Crystal; Symmetry; Method; Density ρ [g/cm³]; Cohesive energy [eV per atom]
LiIrO3; C2/m; r2SCAN meta-GGA; 7.35; 4.68